At the r2SCAN level, KLi₂Cu₂As₂ (R3̄m) shows a n(K 3p) per atom summed over filled states of 6.0, a barycentre of the filled part of the K 3p band referenced to the Fermi energy of -14.22 eV, a n(Cu 3d) per atom summed over filled states of 9.8, a barycentre of the filled part of the Cu 3d band referenced to the Fermi energy of -2.62 eV, a n(As 4s) per atom summed over filled states of 1.7 and a barycentre of the filled part of the As 4s band referenced to the Fermi energy of -10.61 eV.

According to r2SCAN, SrIrPdIn₂ (P4/nmm) has a n(Ir 5d) per atom summed over filled states of 8.4, a barycentre of the filled part of the Ir 5d band referenced to the Fermi energy of -2.04 eV, a n(Pd 4d) per atom summed over filled states of 9.4, a barycentre of the filled part of the Pd 4d band referenced to the Fermi energy of -2.99 eV, a n(In 5s) per atom summed over filled states of 1.3 and a barycentre of the filled part of the In 5s band referenced to the Fermi energy of -5.88 eV.

At the r2SCAN level, CuB₂S₄O₁₆ (P1̄) shows a n(Cu 3d) per atom summed over filled states of 9.2, an occupied Cu 3d band center relative to the valence band maximum of -1.68 eV, a n(B 2p) per atom summed over filled states of 1.1, an occupied B 2p band center relative to the valence band maximum of -8.36 eV, a n(S 3p) per atom summed over filled states of 1.3 and an occupied S 3p band center relative to the valence band maximum of -7.10 eV.

According to r2SCAN+rVV10, Rb₂AgBrCl₃ (Amm2) has a n(Cl 3p) per atom summed over filled states of 5.6 and an occupied Cl 3p band center relative to the valence band maximum of -2.15 eV.

According to r2SCAN+rVV10, TiTa₂Te₆ (C2/m) has a n(Ti 3d) per atom summed over filled states of 2.8, a barycentre of the filled part of the Ti 3d band referenced to the Fermi energy of -2.33 eV, a n(Ta 5d) per atom summed over filled states of 4.1, a barycentre of the filled part of the Ta 5d band referenced to the Fermi energy of -2.76 eV, a n(Te 5s) per atom summed over filled states of 1.8 and a barycentre of the filled part of the Te 5s band referenced to the Fermi energy of -11.47 eV.

According to r2SCAN, SrAgSi2 (Cmcm) has a n(Ag 4d) per atom summed over filled states of 9.8, a barycentre of the filled part of the Ag 4d band referenced to the Fermi energy of -5.30 eV, a n(Si 3p) per atom summed over filled states of 3.4 and a barycentre of the filled part of the Si 3p band referenced to the Fermi energy of -3.05 eV.

According to r2SCAN, Ba₂Pt₆GaGe (R3̄m) has a n(Ga 4p) per atom summed over filled states of 2.4, a barycentre of the filled part of the Ga 4p band referenced to the Fermi energy of -3.50 eV, a n(Ge 4s) per atom summed over filled states of 1.4, a barycentre of the filled part of the Ge 4s band referenced to the Fermi energy of -10.00 eV, a n(Ge 4p) per atom summed over filled states of 3.1 and a barycentre of the filled part of the Ge 4p band referenced to the Fermi energy of -4.18 eV.

According to r2SCAN, YFeRhSi2 (I-4m2) has a n(Si 3p) per atom summed over filled states of 2.9 and a barycentre of the filled part of the Si 3p band referenced to the Fermi energy of -3.69 eV.

According to r2SCAN, SrPt2S4 (P21/m) has a n(Pt 5d) per atom summed over filled states of 8.7, an occupied Pt 5d band center relative to the valence band maximum of -2.72 eV, a n(S 3p) per atom summed over filled states of 4.6 and an occupied S 3p band center relative to the valence band maximum of -3.59 eV.

According to r2SCAN+U+rVV10, FeTeCl7 (P1) has a n(Fe 3d) per atom summed over filled states of 5.8, an occupied Fe 3d band center relative to the valence band maximum of -5.22 eV, a n(Te 5s) per atom summed over filled states of 1.9, an occupied Te 5s band center relative to the valence band maximum of -10.73 eV, a n(Te 5p) per atom summed over filled states of 2.6 and a n(Cl 3p) per atom summed over filled states of 5.4.

According to r2SCAN, Ti₂IrPd₂PtAl₂ (P4̄m2) has a n(Ti 3d) per atom summed over filled states of 2.8, a barycentre of the filled part of the Ti 3d band referenced to the Fermi energy of -2.87 eV, a n(Ir 5d) per atom summed over filled states of 8.1, a barycentre of the filled part of the Ir 5d band referenced to the Fermi energy of -3.56 eV, a n(Pd 4d) per atom summed over filled states of 9.3 and a barycentre of the filled part of the Pd 4d band referenced to the Fermi energy of -4.04 eV.

At the r2SCAN+U level, CsK₂V₃F₁₂ (P1̄) shows a n(Cs 5p) per atom summed over filled states of 5.9, an occupied Cs 5p band center relative to the valence band maximum of -6.98 eV, a n(K 3p) per atom summed over filled states of 6.0, an occupied K 3p band center relative to the valence band maximum of -12.94 eV, a n(V 3d) per atom summed over filled states of 2.9 and an occupied V 3d band center relative to the valence band maximum of -2.45 eV.